| Formula | Space group | System | Theory | Remark | Result | measured |
|---|---|---|---|---|---|---|
| Fe3Ni | Immm, no. 71 | on the lattice of Fe3Pt | LDA | - | density of states within about 0.2 eV of the Fermi level 1.069 states/eV per atom; mean Fermi velocity 2.472 10⁵ m/s; spin polarisation near the Fermi level -67.38 %; largest spin moment on one atom 2.683 μB | - |
| CaMgCu2Sb2 | P-3m1, no. 164 | - | PBEsol+D3(BJ) | - | density of states within about 0.2 eV of the Fermi level 0.106 states/eV per atom | - |
| Cu3Sn | P63/mmc, no. 194 | +1.2% biaxial strain in the (11-20) plane | r²SCAN | doubtful | density of states within about 0.2 eV of the Fermi level 0.277 states/eV per atom | - |
| ZrNi2Zn3 | P6/mmm, no. 191 | - | PBEsol | doubtful: the average over energy may be far from the value at the Fermi level itself, and can even change the other way | density of states within about 0.2 eV of the Fermi level 0.689 states/eV per atom | - |
| TaPt3 | Pm-3m, no. 221 | -2% biaxial strain in the (110) plane | LAK | - | density of states within about 0.2 eV of the Fermi level 0.981 states/eV per atom; mean Fermi velocity 2.838 10⁵ m/s | - |
| MnFePt2Ni4 | Pmm2 | +1.6% biaxial strain in the (001) plane, other dimensions held | PBEsol | - | density of states within about 0.2 eV of the Fermi level 0.811 states/eV per atom; spin polarisation near the Fermi level -25.69 %; largest spin moment on one atom 3.431 μB; mean in-plane stress, positive in tension 7.121 GPa | - |
| La2Ni3 | Cmce, no. 64 | +2% uniaxial strain along [001] | PBEsol | - | density of states within about 0.2 eV of the Fermi level 0.840 states/eV per atom; energy relative to the unstrained cell 0.911 meV/atom; uniaxial stress, positive in tension 0.857 GPa | - |
| PtFePdNi | P2/m, no. 10 | - | optB88-vdW | - | density of states within about 0.2 eV of the Fermi level 1.015 states/eV per atom; mean Fermi velocity 2.964 10⁵ m/s; spin polarisation near the Fermi level -63.45 %; largest spin moment on one atom 2.988 μB | - |
| Pt4AgZn3 | I4/mmm, no. 139 | - | r²SCAN | - | density of states within about 0.2 eV of the Fermi level 0.253 states/eV per atom | - |
| HfTiCu | P4/nmm | +1.5% biaxial strain in the (110) plane, other dimensions held | PBEsol | - | density of states within about 0.2 eV of the Fermi level 0.617 states/eV per atom; energy relative to the unstrained cell 6.292 meV/atom; mean in-plane stress, positive in tension 4.130 GPa | - |
| Sc3CoGa3Ge2 | P-62m, no. 189 | -1.5% uniaxial strain along [1-100] | r²SCAN+rVV10 | - | density of states within about 0.2 eV of the Fermi level 0.276 states/eV per atom; energy relative to the unstrained cell 1.995 meV/atom; uniaxial stress, positive in tension -2.632 GPa | - |
| Ni2CoAl3 | P4/mmm, no. 123 | on the lattice of Pt2CoAl3 | LDA | - | density of states within about 0.2 eV of the Fermi level 0.486 states/eV per atom | - |
| URu2Si2 | I4/mmm, no. 139 | - | HISS | not the ground state | density of states within about 0.2 eV of the Fermi level 0.297 states/eV per atom; spin polarisation near the Fermi level 3.49 %; largest spin moment on one atom 1.989 μB | ordered moment 0.03 μB (for U, low temperature ordered moment) |
| HfTi4C4P | I4/mmm, no. 139 | - | PBEsol | - | density of states within about 0.2 eV of the Fermi level 0.249 states/eV per atom | - |
| RhNi2Pt2 | C2/m | - | SCAN+rVV10 | - | density of states within about 0.2 eV of the Fermi level 0.958 states/eV per atom; spin polarisation near the Fermi level -33.60 %; largest spin moment on one atom 0.964 μB | - |
| HfMoN2 | P4/mmm, no. 123 | - | MGGAC | - | density of states within about 0.2 eV of the Fermi level 0.601 states/eV per atom; mean Fermi velocity 4.879 10⁵ m/s | - |
| Zn2GaMg | Pmma, no. 51 | +1% uniaxial strain along [001] | HSE06 | - | density of states within about 0.2 eV of the Fermi level 0.276 states/eV per atom; energy relative to the unstrained cell 0.531 meV/atom; uniaxial stress, positive in tension 1.053 GPa | - |
| Au2AgSn | P4/mmm, no. 123 | - | TM | - | density of states within about 0.2 eV of the Fermi level 0.286 states/eV per atom; mean Fermi velocity 9.909 10⁵ m/s | - |
| IrF4 | Fdd2, no. 43 | at 2.5 GPa | PBEsol | - | density of states within about 0.2 eV of the Fermi level 0.647 states/eV per atom; spin polarisation near the Fermi level -94.35 % | - |
| Ba2Rh2Zn | Immm, no. 71 | - | r²SCAN | - | density of states within about 0.2 eV of the Fermi level 0.370 states/eV per atom | - |
| HfTi3CrC5 | R3m | - | LDA | - | density of states within about 0.2 eV of the Fermi level 0.332 states/eV per atom | - |
| Fe4C3O | R-3m, no. 166 | - | r²SCAN | - | density of states within about 0.2 eV of the Fermi level 0.626 states/eV per atom; spin polarisation near the Fermi level -59.07 %; largest spin moment on one atom 1.925 μB | - |
| NiV2Se6 | C2/m, no. 12 | - | HSE06 | - | density of states within about 0.2 eV of the Fermi level 0.171 states/eV per atom | - |
| rutile NbO2 | - | - | rev-vdW-DF2 | - | density of states within about 0.2 eV of the Fermi level 0.532 states/eV per atom | - |